- AlRu₂LaO₆ in Pmn2₁, orthorhombic, (110)-oriented surface, 8.9 Å thick layer: r²SCAN electron affinity χ 3.9 eV
- ZnBr₂, freestanding sheet: LDA electron affinity χ 3.7 eV
- PbMg₂S₃ in P-3m1, trigonal, (11-20)-oriented surface, 3.8 Å thick layer: HLE17 electron affinity χ 3.7 eV
- AlCoCl₆, neutral missing aluminum atom (VAl) in a sheet, 32-site supercell: HSE06 (remark: doubtful: the cells may be in different spin or electronic states, so their differences needn't come from the stated change) electron affinity χ 7.4 eV
- ZnAl2Se4 in I-42m, (101) surface, 9.7 Å film: BLYP electron affinity χ 3.5 eV
- ReTl₂Br₆ in C2/m, monoclinic, freestanding sheet, 2 monolayers: rVV10 (remark: not the ground state) electron affinity χ 5.0 eV
- P, freestanding sheet: r²SCAN electron affinity χ 4.1 eV
- PbF3, (001) film, about 9 Å thick, with Cl for the outermost F: LDA electron affinity χ 5.9 eV
- KCNSe in P2₁/c, monoclinic, (010)-oriented surface, 3.7 Å thick layer: r²SCAN+D3(BJ)-ATM electron affinity χ 1.2 eV
- InAl2P2Sb in P3m1, (11-20) surface, 6.1 Å film: HSE12 (remark: doubtful: this k-mesh is coarse for a metal) electron affinity χ 4.6 eV
- rhombohedral CeBaO₃ in R-3c, rhombohedral, (11-20)-oriented surface, 9.4 Å thick layer: PBEsol electron affinity χ 2.9 eV
- TlCrVI6 in P312, (11-20) surface, 14.2 Å film: LDA electron affinity χ 5.0 eV
- La2STe2 in Cmc21, (110) surface, 8.7 Å film: HSE06 electron affinity χ 3.6 eV
- In4AlP4Sb in Imm2, (010) surface, 8.4 Å film: PBEsol electron affinity χ 4.1 eV
- Sr₂AsI in R-3m, rhombohedral, (11-20)-oriented surface, 13.7 Å thick layer: PBEsol+D3 electron affinity χ 1.9 eV
- La2NiRuO6 in P21/c, (010) surface, 8.5 Å film: HISS electron affinity χ 3.3 eV